Computed values

According to r2SCAN on r2SCAN+rVV10 cells, amorphous SiO2 of low density (remark: the glass is a bond-switching model) has a static dielectric constant of 3.31 and an electronic dielectric constant of 1.98.
At the rev-vdW-DF2//r2SCAN+rVV10 level, SiH4/m-HfO2(001) (clean surface) (coverage 0.95 per nm², reacted: split into SiH3 (on Hf and O) and H (on Hf), 1 Si-H bond opened) (remark: not checked against measurements; the surface is metastable, as it has a lower form; other products may be lower) shows a reactive adsorption energy from the gas (negative if exothermic) of -1.61 eV.
At the RPBE on r2SCAN+rVV10 geometries level, one Rh atom on suspended single-layer 1H-WS2 with one O substituting for S on the upper side (remark: the same calculation in r2SCAN+rVV10 missed its lab check) shows an E_ads at the most favorable site, referenced to the isolated atom, positive for binding of 2.06 eV, a transition-state energy for penetration relative to the free atom of 3.24 eV, a most favorable site energy, adatom on the perfect sheet as reference of -0.01 eV and an energy change from an adatom on the pristine sheet to the transition state for crossing the sheet of 5.29 eV.
According to r2SCAN-D4/SMD//B3LYP-D4, the aqueous-phase scission of the Si-O linkage by H2F3⁻ in the Si(CH3)3-OSiH3 cluster representing an organosilicate low-κ dielectric (direct mechanism with no adduct intermediate, 3 additional explicit waters, etchant concentration 1 mol/L) (remark: this method missed its lab check) has a relative Gibbs energy of the pre-reactive complex (25 °C, separated reactants as zero) of 26.6 kJ/mol, a Gibbs energy at 25 °C of the activated complex (formation of Si–F, rupture of Si–O, 2 hydrogen transfers) taking the separated reactants as zero of 80.4 kJ/mol and a product-complex free energy at 25 °C, referenced to the free reactants of 19.4 kJ/mol.
According to ωB97M-V//r2SCAN+rVV10, the etch reaction HfF4(s) + PEt3(g) → HfF4(PEt3)(g) of bulk HfF4 crystal in C2/c (remark: only r2SCAN+rVV10 has a lab check's verdict) has an overall reaction energy per atom removed of 1.76 eV.
According to r2SCAN meta-GGA, the 11 O atoms (those within 4 Å of the defect) at an O vacancy (charge +2; the missing O was bonded to 1 In and 2 Ga; nearest metals Ga at 2.0 Å, In at 2.4 Å, Ga at 2.5 Å, Ga at 3.4 Å and Ga at 3.7 Å) in amorphous indium-gallium oxide (1:5 In:Ga) (remark: not checked against measurements; a learned potential made the glass; the structure isn't a minimum in HSE06; includes a lasting rearrangement of the glass; without the cell's charged background, about 0.2 eV higher per unit of positive charge) has an initial-state ⟨E_B(defect) − E_B(no defect)⟩ for the O 1s level of the same atoms of 0.08 eV.
At the rev-vdW-DF2//r2SCAN+rVV10 level, an inhibitor layer of aniline (bound by aniline + OH* → C6H6N* + H2O) on disordered RuO2 layer on Ru(0001), with 3.8 OH per nm² (a model of ruthenium's native oxide) (1.57 nm² cell) (remark: r2SCAN+rVV10 missed its lab check on layers' densities and losses; its electronic state is in doubt; one patch of a glass that a learned potential made; sensitive to the site) shows a maximum coverage before sites run out or added molecules gain over 0.6 eV less than the first of 3.8 molecules per nm².
According to HISS, a near-interfacial H_i defect in the a-HfO2/single-layer MoS2 heterostructure (layer: amorphous HfO2, distance from interface 1: 4.3 Å, bonded atoms: 1 Hf + 1 O (charge +1), 2 Hf (charge -1)) (remark: one site in one model; one charge is only metastable; its depth differs with its charge; the same calculation in HSE06 missed its lab check) has an E_t − E_V (+1/-1, ML MoS2) of 2.96 eV.
At the GGA-PBEsol level, substitutional Cr on the Ru site at a prismatic ⟨a⟩ edge dislocation in Ru in P63/mmc, #194 (b = 1/3⟨11-20⟩, line direction [0001], slip plane (1-100), one defect per 8.5 Å of dislocation line) shows a d_NN(Cr) in the bulk of 2.6 Å and a q_Löwdin(Cr), bulk of 0.34 e.
At the r2SCAN meta-GGA level, an O atom (bonded to 3 Ga; 2.88 Å from the defect) at interstitial H (charge -1; as H on metal; nearest metals Ga at 1.5 Å, Ga at 2.7 Å, Ga at 2.9 Å, Ga at 3.1 Å and Ga at 3.4 Å) in Ga2O3 (amorphous) (remark: not checked against measurements; a learned potential made the glass; usually not the lowest form at this charge; without the cell's charged background, about 0.2 eV higher per unit of positive charge; with the core hole its sign may differ) shows an initial-state O 1s core-level binding energy shift relative to the O average in the defect-free film of -0.22 eV and an O 1s binding energy shift in the initial-state approximation, relative to the same atom without the defect of -0.09 eV.
According to a collision-limit estimate on ωB97M(2)//PBE0-D3(BJ), the gas-phase reaction SnMe3Br → SnMe2Br + Me (remark: not checked against measurements) has a maximum possible log10 k∞ at 200 °C, k∞ in s⁻¹ of -13.8, a maximum possible log10 k∞ at 300 °C, k∞ in s⁻¹ of -8.1 and a maximum possible log10 k∞ at 400 °C, k∞ in s⁻¹ of -4.1.
At the r2SCAN+rVV10 level, the band of the symmetric N-H stretch of hydrogen-bonded NH2 bonded to Si (the higher in wavenumber of 2 such; 2 modes per cell) at the reacting site after the step N-MoF5* + N2H4 → N-MoF4(NHNH2)* + HF (earlier: MoF6 binds at N-H and loses F as HF; one surface proton had also moved) on β-Si3N4(0001) with NH2 and NH coverages of 6.0 and 6.0 nm⁻² (1.5 nm² surface cell) (remark: the product may have lower forms) shows a mean bond distance of the stretching bonds of 1.011 Å, a longitudinal Cartesian force constant between the bonded atoms of 41.9 eV/Å² and a d_HB(H···F) of 2.11 Å.